{"compound": "single Co atom on unsupported 1H-phase MoSe2 monolayer with one Mo atom removed", "system": "adsorption minimum, periodically repeated 80-atom sheet", "method": "r2SCAN+rVV10", "top filled electronic level, measured from the vacuum level on the side where the atom sits [eV]": -5.13, "absolute LUMO level on the vacuum scale, atom side [eV]": -4.67}